DFT results

Task: estimate the PBEsol on HSE06 geometries result for a Zr dopant on a Hf site adjacent to a Sr dopant on a Hf site in baddeleyite-type HfO2 (charge -1, spin 1/2, about C1 symmetry, nucleus: Hf with 7 O at 2.04 to 2.21 Å, 3.09 Å from the atom with the most spin) (remark: the isotropic part lacks core polarization).
Answer: isotropic ¹⁷⁷Hf hyperfine coupling a -6.64 MHz and axial ¹⁷⁷Hf hyperfine coupling b (A∥ = a + 2b) -0.25 MHz

Task: estimate the r2SCAN on HSE06 geometries result for the H interstitial adjacent to a W dopant on a Hf site in HfZrO4 (Pc, #7) (polar orthorhombic phase, Hf and Zr in alternate (001) planes, charge -1, spin 1, about C1 symmetry, nucleus: Hf with 7 O at 2.04 to 2.28 Å, 3.34 Å from the atom with the most spin) (remark: hardly checked against measurements for such a metal; the isotropic part lacks core polarization).
Answer: isotropic ¹⁷⁷Hf hyperfine coupling a 4.00 MHz and axial ¹⁷⁷Hf hyperfine coupling b (A∥ = a + 2b) 0.27 MHz

Q: What does DD-PBE0 on HSE06 geometries give for a Sn dopant on a Si site adjacent to a Hf dopant on a Si site in alpha-quartz SiO2 (charge +1, spin 1/2, about C1 symmetry, nucleus: Hf with 6 O at 1.89 to 2.76 Å, part of the defect, 2.28 Å from the atom with the most spin) (remark: the isotropic part lacks core polarization)?
A: The isotropic ¹⁷⁷Hf hyperfine coupling a is -20.4 MHz and the axial ¹⁷⁷Hf hyperfine coupling b (A∥ = a + 2b) is -0.42 MHz.

Task: estimate the hybrid DFT (HSE06) result for a N dopant on an O site adjacent to a B dopant on a Si site in zircon-type HfSiO4 (charge -1, spin 1/2, about Cs symmetry, nucleus: Hf with 7 O at 2.12 to 2.30 Å and 1 N at 2.18 Å, 2.18 Å from the atom with the most spin) (remark: the isotropic part lacks core polarization).
Answer: isotropic ¹⁷⁷Hf hyperfine coupling a -25.7 MHz and axial ¹⁷⁷Hf hyperfine coupling b (A∥ = a + 2b) 1.32 MHz

Task: estimate the PBEsol on HSE06 geometries result for an Y dopant on an Al site adjacent to a Hf dopant on an Al site in α-Al2O3 (R-3c, #167) (charge 0, spin 1/2, about C3 symmetry, nucleus: Hf with 6 O at 2.04 to 2.14 Å, part of the defect and with the most spin) (remark: hardly checked against measurements for such a metal; the orbital term is left out, and may be large; the isotropic part lacks core polarization).
Answer: isotropic ¹⁷⁷Hf hyperfine coupling a 60.8 MHz and axial ¹⁷⁷Hf hyperfine coupling b (A∥ = a + 2b) 10.5 MHz

Task: estimate the hybrid DFT (HSE06) result for the H interstitial adjacent to a Hf dopant on an Al site in AlN (charge -1, spin 1/2, about C1 symmetry, nucleus: Hf with 1 H at 1.86 Å and 4 N at 2.03 to 2.15 Å, part of the defect and with the most spin) (remark: hardly checked against measurements for such a metal; the orbital term is left out, and may be large; the isotropic part lacks core polarization).
Answer: isotropic ¹⁷⁷Hf hyperfine coupling a 112 MHz and axial ¹⁷⁷Hf hyperfine coupling b (A∥ = a + 2b) 23.8 MHz